gaseous CHFC / ωB97M-V//ωB97X-D3(BJ) (remark: not checked against measurements) / adiabatic electron affinity 1.69 eV
gaseous CH3CH2CCCH2 / ωB97M-V//ωB97X-D3(BJ) (remark: not checked against measurements) / adiabatic electron affinity 0.74 eV
gaseous Ru(C6H6)(chd), name: (benzene)(1,3-cyclohexadiene)ruthenium / r²SCAN-D4//ωB97X-D3(BJ) (remark: not checked against measurements; more diffuse functions might bind the anion more; the ion is at best metastable) / adiabatic electron affinity -0.43 eV / anion vertical detachment energy 0.29 eV
gaseous ZrCpMe2, name: (cyclopentadienyl)dimethylzirconium / r²SCAN-D4//ωB97X-D3(BJ) (remark: not checked against measurements; a ground state's spin is unsure) / adiabatic electron affinity 0.24 eV / anion vertical detachment energy 0.31 eV
gaseous C2H5Cl, name: chloroethane / B2GP-PLYP-D3(BJ)//ωB97X-D3(BJ) (remark: not checked against measurements) / adiabatic electron affinity (the anion is in loosely held pieces) 0.21 eV
gaseous MnCl(CO), name: carbonylchloromanganese / B2GP-PLYP-D3(BJ)//ωB97X-D3(BJ) (remark: not checked against measurements; spin-contaminated; the ion may have a lower form) / adiabatic electron affinity 1.05 eV / anion vertical detachment energy 1.34 eV
gaseous Te(vinyl)2, name: divinyltellurium / B2GP-PLYP-D3(BJ)//ωB97X-D3(BJ) (remark: not checked against measurements; the ion is at best metastable) / adiabatic electron affinity -0.33 eV / anion vertical detachment energy 1.04 eV
gaseous NbOCl2, name: dichlorooxoniobium / CCSD(T)//ωB97X-D3(BJ) (remark: not checked against measurements; a ground state's spin is unsure) / adiabatic electron affinity 2.07 eV / anion vertical detachment energy 2.32 eV
gaseous SiCl3, name: silicon trichloride / r²SCAN-D4//ωB97X-D3(BJ) (remark: this method's mean absolute error is over its lab check's limit) / adiabatic electron affinity 2.69 eV
gaseous ZnCpMe, name: (cyclopentadienyl)(methyl)zinc / ωB97M-V//ωB97X-D3(BJ) (remark: not checked against measurements; the ion is at best metastable) / adiabatic electron affinity (the anion is rearranged) -0.25 eV / anion vertical detachment energy (the anion is rearranged) 0.87 eV
gaseous ReI5, name: rhenium pentaiodide / B2GP-PLYP-D3(BJ)//ωB97X-D3(BJ) (remark: not checked against measurements) / adiabatic electron affinity 3.46 eV
gaseous AlMe(AsH3), name: (arsine)(methyl)aluminium / PBE0-D3(BJ)//ωB97X-D3(BJ) (remark: not checked against measurements; more diffuse functions might bind the anion more; the ion is at best metastable) / adiabatic electron affinity 0.29 eV / anion vertical detachment energy 0.44 eV